Relaxed structures from a DFT study of the gas-phase protolysis Ga(CH3)F2 + HF → GaF3 + CH4

They can include metastable forms and fragments. Learned potentials proposed many of the starting structures.

The reactants' complex (1 C, 3 F, 1 Ga and 4 H atoms, singlet), relaxed in ωB97X-D3(BJ):
9
pbc="F F F"
Ga -0.499 0.102 -0.461
C -0.074 -0.728 1.23
H -0.732 -1.592 1.402
H -0.223 -0.008 2.048
H 0.971 -1.069 1.232
F -1.942 1 -0.879
F 0.336 -0.371 -2.003
F 1.038 1.625 -0.902
H 1.125 1.041 -1.666
